r2SCAN meta-GGA run on Ba2MgSi2O7 in P-421m, Ba 3d core level, reference: barium, in space group 229 finished: binding energy relative to the valence band maximum = 777.77 eV, BE shift = -2.73 eV, initial-state BE shift = -5.08 eV, screening correction to the initial-state core-level shift = 2.35 eV
r²SCAN with spin–orbit coupling run on Cd2P3I in C2/c finished: 900 K thermoelectric power (TEP) without doping = -433 μV K⁻¹
r²SCAN+U run on orthorhombic V3O4F2 in Pmn2_1, orthorhombic finished: theoretical energy gap = 0.2 eV
r²SCAN+rVV10 run on (HNO3)(XeF2) in Pnma (remark: without LO-TO splitting) finished: highest Γ-point phonon frequency = 3312 cm⁻¹
r²SCAN with spin–orbit coupling run on half-Heusler TiRhSb in F-43m, cubic, p-type carriers (remark: The undoped crystal's own electrons and holes change the coefficient by 10 μV/K or more up to 10¹⁹ per cm³ at 900 K, and the second set's often at heavier doping and lower temperature too. Those values hang on the gap, and on giving electrons and holes the same relaxation time) finished: maximum PF/τ at 300 K = 15 ×10¹⁰ W/(m K² s), maximum PF/τ at 600 K = 48 ×10¹⁰ W/(m K² s), maximum PF/τ at 900 K = 87 ×10¹⁰ W/(m K² s)
r2SCAN meta-GGA run on Hf3GeN2 in P63/mmc finished: average self-force constant of Hf = 228 N/m, average self-force constant of Ge = 110 N/m, average self-force constant of N = 209 N/m
HSE06 with spin–orbit coupling run on triclinic MoTe4Br in P-1, triclinic, p-type carriers finished: thermoelectric power (TEP) at 300 K with doping of 1e+18 per cubic centimetre = 584 μV K⁻¹, thermoelectric power (TEP) at 300 K with doping of 1e+19 per cubic centimetre = 387 μV K⁻¹, thermoelectric power (TEP) at 300 K with doping of 1e+20 per cubic centimetre = 198 μV K⁻¹, thermoelectric power (TEP) at 300 K with doping of 1e+21 per cubic centimetre = 50 μV K⁻¹
r²SCAN+U run on β-MnO2 in P42/mnm finished: vibrational Helmholtz free energy at 50 K = 83 meV per atom, vibrational Helmholtz free energy at 100 K = 82 meV per atom, vibrational Helmholtz free energy at 200 K = 78 meV per atom, vibrational Helmholtz free energy at 298 K = 67 meV per atom, vibrational Helmholtz free energy at 600 K = 3 meV per atom, vibrational Helmholtz free energy at 1000 K = -136 meV per atom
r2SCAN meta-GGA run on tetragonal TaW7 in P4/mmm, tetragonal finished: electrical resistivity at 300 K = 5 micro-ohm cm
r2SCAN meta-GGA run on layered perovskite K2MgF4 finished: specific heat c_v at 298 K = 0.861 kJ/(kg K)
r2SCAN meta-GGA run on tetragonal silica (SiO2) in I-42d, tetragonal finished: dimensionless Fröhlich hole–LO-phonon coupling strength = 4.8, dimensionless Fröhlich coupling strength for conduction electrons = 1.7
r²SCAN with spin–orbit coupling run on rhombohedral CdGaAsS in R3m, rhombohedral (remark: The undoped crystal's own electrons and holes change the coefficient by 10 μV/K or more up to 10¹⁸ per cm³ at 900 K, and the second set's often at heavier doping and lower temperature too. Those values hang on the gap, and on giving electrons and holes the same relaxation time. r2SCAN usually makes a gap too narrow. HSE06 gives these bands a gap of 1.30 eV) finished: electrical conductivity per relaxation time σ/τ of the undoped material at 600 K = 0.00037 ×10¹⁸ per Ω m s, electrical conductivity per relaxation time σ/τ of the undoped material at 900 K = 0.014 ×10¹⁸ per Ω m s
r²SCAN+rVV10 run on monoclinic CuSn2As3 in Cc, monoclinic finished: rms displacement of Cu along the a axis at 298 K = 0.120 angstrom, RMS atomic displacement (Cu, b axis, 298 K) = 0.118 angstrom, √⟨u_c²⟩ of Cu at 298 K = 0.115 angstrom, rms displacement of Sn along the a axis at 298 K = 0.104 angstrom, RMS atomic displacement (Sn, b axis, 298 K) = 0.103 angstrom, √⟨u_c²⟩ of Sn at 298 K = 0.105 angstrom
r²SCAN+rVV10 run on orthorhombic tin telluride (SnTe) in Pnma, orthorhombic, at 300 K finished: size of cubic forces relative to harmonic forces in per cent for classical thermal motion = 24, percent 4-phonon contribution to τ⁻¹ of heat-carrying phonons = 24, coherence contribution to lattice thermal conductivity in percent = 4
HSE06 with spin–orbit coupling run on monoclinic BaAuSe3 in P2_1/m, monoclinic, n-type conduction finished: maximum PF/τ at 300 K = 0.22 ×10¹⁰ W/(m K² s), maximum PF/τ at 600 K = 0.012 ×10¹⁰ W/(m K² s), maximum PF/τ at 900 K = 0.032 ×10¹⁰ W/(m K² s)
r²SCAN and r²SCAN+rVV10 run on KSmS2 in R-3m finished: electronic dielectric constant = 4.57, ionic part of the relative permittivity = 7.12, refractive index = 2.14, linear birefringence = 0.279, sub-bandgap reflectance = 0.132, clamped-ion polarisability = 13.8 Å³ per formula unit